r²SCAN predicts that Sc4Ni2PtAu (R-3m) has a formation energy of -0.8 eV atom⁻¹.
r²SCAN predicts that tetragonal Cd₄HgLi₅ (P4/mmm, No. 123) has a formation energy of -0.3 eV atom⁻¹.
r2SCAN+rVV10 predicts that cubic CsK₃O₂ (Pn3̄m, No. 224) has a formation energy of -1.2 eV atom⁻¹.
r²SCAN gives Y4MgAl3 (P4/mmm) a formation energy of -0.4 eV atom⁻¹.
r2SCAN+rVV10 gives Tl2LaNpS4 (P2/m) a formation energy of -1.6 eV atom⁻¹.
r²SCAN predicts that monoclinic AsAuSc₄Se₂ (P2/m, No. 10) has a formation energy of -1.5 eV atom⁻¹.
r²SCAN predicts that orthorhombic AcBaGa₃O₇ (Cmm2, No. 35) has a formation energy of -2.7 eV atom⁻¹.
r2SCAN+rVV10 predicts that monoclinic C₉H₅CrNO₄ (P2₁/c, No. 14) has a formation energy of -0.3 eV atom⁻¹.